DFT results

Q: What does HSE06 give for carbon substituting for oxygen adjacent to silicon substituting for zirconium in monoclinic ZrO2 (charge +1, spin 1/2, on the O site with 4 Zr at a mean 2.21 Å, about C1 symmetry, nucleus: Zr with 7 O at 2.02 to 2.31 Å, 3.21 Å from the atom with the most spin) (remark: this charge is never the stable one; the isotropic part is numerically unsure by about 3 MHz; the isotropic part lacks core polarization)?
A: The isotropic ⁹¹Zr hyperfine coupling a is -9.55 MHz.

Q: What does ωB97M-V//ωB97X-D3(BJ) give for dissociative electron attachment to gas-phase PH2(NiPr2) producing PH2⁻ and NiPr2 (remark: not checked against measurements)?
A: The thermochemical threshold energy at 0 K is 1.54 eV.